formula, system, theory, remark, ΔE_diss(0 K) [eV]
gas-phase dissociation MgMe2⁻ → MgMe⁻ + CH3, -, ωB97M-V//ωB97X-D3(BJ), not checked against measurements; the ion is at best metastable, 1.89
the gas-phase dissociation GaMe2(Me-amd)⁺ → GaMe2⁺ + Me-amd, "Me-amd: N,N'-dimethylacetamidinato", ωB97M-V//ωB97X-D3(BJ), not checked against measurements, 2.65
gas-phase dissociation ZnMe(CF3)⁻ → ZnMe⁻ + CF3, -, ωB97M-V//ωB97X-D3(BJ), not checked against measurements, 2.63
F⁻ + WF₄(NCO) dissociation channel of isolated WF₅(NCO)⁻, -, ωB97M-V//ωB97X-D3(BJ), not checked against measurements, 4.79